Simulation summary

According to r2SCAN+rVV10, copper titanium sulfide (Cu4TiS4) in I-42m, no. 121 has a mean atomic volume of 16.9 Å³ per atom.

At the r2SCAN+rVV10 level, Bi2O2S in Pnnm, no. 58 shows a magnetization M of 0.00 μB per atom.

According to Boltzmann equation in PET-MAD, on a structure that the potential relaxed and DFT didn't, Hg2CdTe2I2 in I212121 (temperature: 300) has a MLIP-BTE fraction of phonon thermal conductivity arising from intermode tunneling at 300 K of 33 %, a relative contribution of four-phonon processes to the scattering of heat-carrying modes at 300 K, from the Boltzmann transport equation with a machine-learned potential of 24 % and a phonon mean-free-path at a normalised accumulated thermal conductivity of 0.5 at 300 K (Peierls–Boltzmann equation, ML interatomic potential) of 14.7 nm.

At the r2SCAN level, ScGa(CN2)3 in P-6c2, no. 188 shows a magnetization M of 0.00 μB per atom.

According to r2SCAN+rVV10, CuBe in Pm-3m has a magnetization M of 0.00 μB per atom.

According to PBEsol, intermetallic Ba2Hg2InSn in P-6m2, no. 187 has a formation enthalpy of -0.56 eV atom⁻¹.

At the r2SCAN+rVV10 level, CsLi2Cl3 in I4/mmm shows a crystal density of 2.98 g/cc, an energy above the convex hull of competing phases of 4 meV/atom and a cohesive energy per atom of 3.52 eV atom⁻¹.

According to linear response in PBEsol, with spin-orbit coupling, LiLuTl2 in P4/mmm has a λep including spin-orbit effects of 0.48.

At the PBEsol level, magnesium rhodium hydride (MgRhH3) in Pm-3m, no. 221 shows a mean atomic volume of 8.4 Å³ per atom.

At the PBEsol, harmonic level, NbRhGe in Pnma (element: Ge) shows a lowest Γ-point optical phonon frequency (PBEsol, negative if imaginary) of 101 cm-1, an ω_max(Γ) (PBEsol, no NAC) of 295 cm-1, a PBEsol-calculated frequency of the lowest-lying cell-doubling phonon (negative for an unstable mode) of 65 cm-1, a PBEsol frequency of the most unstable phonon mode (negative, or 0 if no mode is unstable) of 0 cm-1, a maximum phonon frequency (PBEsol) of 298 cm-1 and a mean vibrational frequency calculated with the PBEsol functional of 189 cm-1.

According to r2SCAN+rVV10, thallium gold bromide (TlAuBr4) in I4/mcm, no. 140 has a magnetization M of 0.00 μB per atom.

At the r2SCAN, of the electrons alone, at long wavelengths level, beta-TeO2 shows a n_max − n_min of 0.312 and a n of 2.199. Experimentally, TeO2 (Pbca) has a size of the birefringence of 0.35 (tellurite, single crystal, at 671 nm) and a refractive index of 2.18 (tellurite, orthorhombic, at 671 nm).

According to r2SCAN, KNa(NO2)2 in Pmm2, no. 25 has a calculated band gap of 2.62 eV.

According to r2SCAN+rVV10, intermetallic ThCoBi in F-43m, no. 216 has a magnetization M of 0.00 μB per atom.

At the r2SCAN+rVV10 level, aluminum tantalum oxide (AlTaO4) in P3_121, no. 152 shows a crystal density of 4.53 g/cc, an energy above the convex hull of competing phases of 207 meV/atom and a cohesive energy per atom of 6.97 eV atom⁻¹. Measurements on AlTaO4 (alumotantite, Pbcn) find a density of 7.47 g/cm³.

At the r2SCAN level, intermetallic LiMgCdIn in I4/mmm, no. 139 shows a magnetization M of 0.00 μB per atom.